With DFT-r2SCAN, we obtain for Co<sub>4</sub>RuAl<sub>5</sub> (P4/mmm) a plasma frequency of 3.74 eV, an rms Fermi velocity ⟨v_F²⟩^(1/2) of 5.17 ×10⁵ m/s, a ρλ of 19.5 ×10⁻¹⁶ Ω m², a min. plasma freq. of 3.28 eV, a ħω_p (max) of 3.95 eV and a resistivity–mean free path product along the best axis of 17.1 ×10⁻¹⁶ Ω m².